Simulation summary

| compound | space group | case | theory | result |
|---|---|---|---|---|
| Ti₄AuC₂S | P-6m2, No. 187 | - | DFT (PBEsol) | DOS within ~0.2 eV of E_F 0.588 states/eV per atom; shear modulus (VRH average) 82.50 GPa; aggregate Young's modulus Y (VRH) 215.1 GPa; C11 309.2 GPa; C12 118.8 GPa; C13 113.3 GPa |
| BaPt3 | R-3m | -4.5% uniaxial strain along [11-20], other dimensions held | BEEF-vdW | DOS within ~0.2 eV of E_F 0.610 states/eV per atom; average band velocity magnitude at E_F 5.061 10⁵ m/s; energy relative to the unstrained structure 35.19 meV/atom; tension-positive uniaxial stress -9.914 GPa |
| SrAg₂Au | R3m, No. 160 | - | r2SCAN meta-GGA | DOS within ~0.2 eV of E_F 0.309 states/eV per atom; average band velocity magnitude at E_F 7.998 10⁵ m/s; ħω_p (directional average) 5.002 eV; Drude ħω_p (ab-plane component) 5.572 eV; unscreened plasma frequency along c 3.604 eV; bulk resistivity × MFP, directional mean 18.02 10⁻¹⁶ Ω m² |
| NbRuSi | I4mm, No. 107 | - | AM05 | DOS within ~0.2 eV of E_F 0.620 states/eV per atom; average band velocity magnitude at E_F 3.819 10⁵ m/s; ħω_p (directional average) 4.401 eV; Drude ħω_p (ab-plane component) 4.544 eV; unscreened plasma frequency along c 4.101 eV; bulk resistivity × MFP, directional mean 10.89 10⁻¹⁶ Ω m² |
| TiAgInSn | Pmmm, No. 47 | using the ZrAgInSn cell parameters | r2SCAN+SOC | DOS within ~0.2 eV of E_F 0.502 states/eV per atom; average band velocity magnitude at E_F 4.498 10⁵ m/s |
| Ba₂AgAuAs₂ | P-6m2, No. 187 | - | TASK | DOS within ~0.2 eV of E_F 0.020 states/eV per atom |
| Sr2Ni2Ru2Si3Ge | C2 | +1.5% biaxial strain in the (001) plane | r2SCAN-L | DOS within ~0.2 eV of E_F 0.397 states/eV per atom; energy relative to the unstrained structure 4.002 meV/atom; ⟨σ_∥⟩ (tension positive) 2.424 GPa |
| BaZnCd₃ | I4mm, No. 107 | using the BaZnIn₃ cell parameters | HSE06 hybrid DFT | DOS within ~0.2 eV of E_F 0.631 states/eV per atom |